NiFeSb (space group P-62m, hexagonal)
functional: PBEsol
remark: not the ground state
elastic stiffness coefficient c13: 110.7 GPa
elastic stiffness coefficient c33: 179.0 GPa
elastic stiffness coefficient c44: 25.77 GPa
maximum zone-centre vibrational frequency of the computational cell: 288.9 cm^-1
largest local magnetic moment (spin contribution): 2.192 μ_B
Poisson's ratio (Voigt–Reuss–Hill average): 0.400

Ni2PdRu (space group P4/mmm, tetragonal)
functional: PBEsol
elastic stiffness coefficient c13: 216.5 GPa
elastic stiffness coefficient c33: 303.6 GPa
elastic stiffness coefficient c44: 153.1 GPa
Poisson's ratio (Voigt–Reuss–Hill average): 0.322
v_L (polycrystal): 5.899 km s⁻¹
transverse wave speed c_T in a polycrystalline solid: 3.020 km s⁻¹

SrBaTe2O6 (space group R-3, rhombohedral)
functional: HSE06
elastic stiffness coefficient c13: 28.83 GPa
elastic stiffness coefficient c33: 51.32 GPa
elastic stiffness coefficient c44: 15.61 GPa
Poisson's ratio (Voigt–Reuss–Hill average): 0.302
v_L (polycrystal): 3.904 km s⁻¹
transverse wave speed c_T in a polycrystalline solid: 2.078 km s⁻¹

PbTiZn2O6 (space group R3, rhombohedral)
functional: WC
elastic stiffness coefficient c13: 121.5 GPa
elastic stiffness coefficient c33: 229.9 GPa
elastic stiffness coefficient c44: 57.71 GPa
Poisson's ratio (Voigt–Reuss–Hill average): 0.339
v_L (polycrystal): 6.050 km s⁻¹
transverse wave speed c_T in a polycrystalline solid: 2.983 km s⁻¹

Al2Ga2InAs5 (space group I-4m2, tetragonal)
functional: PBEsol
elastic stiffness coefficient c13: 50.36 GPa
elastic stiffness coefficient c33: 101.4 GPa
elastic stiffness coefficient c44: 47.87 GPa
Poisson's ratio (Voigt–Reuss–Hill average): 0.265
empirical-model Hv: 5.652 GPa
v_L (polycrystal): 4.958 km s⁻¹

ScGaInP3 (space group P63mc, hexagonal)
functional: PBEsol
elastic stiffness coefficient c13: 48.78 GPa
elastic stiffness coefficient c33: 123.7 GPa
elastic stiffness coefficient c44: 9.29 GPa
Poisson's ratio (Voigt–Reuss–Hill average): 0.377
v_L (polycrystal): 5.004 km s⁻¹
transverse wave speed c_T in a polycrystalline solid: 2.220 km s⁻¹

MgBaRb2Sb2 (space group P-4m2, tetragonal)
functional: PBEsol
elastic stiffness coefficient c13: 11.36 GPa
elastic stiffness coefficient c33: 29.01 GPa
elastic stiffness coefficient c44: 5.48 GPa
Poisson's ratio (Voigt–Reuss–Hill average): 0.304
v_L (polycrystal): 2.707 km s⁻¹
transverse wave speed c_T in a polycrystalline solid: 1.436 km s⁻¹

Zn2CuAg (space group I4/mmm, tetragonal)
functional: PBEsol
elastic stiffness coefficient c13: 120.0 GPa
elastic stiffness coefficient c33: 134.4 GPa
elastic stiffness coefficient c44: 64.48 GPa
directionally averaged bare plasma frequency: 9.524 eV
Drude plasma frequency for light polarized in the basal plane: 9.392 eV
c-axis Drude plasma frequency: 9.782 eV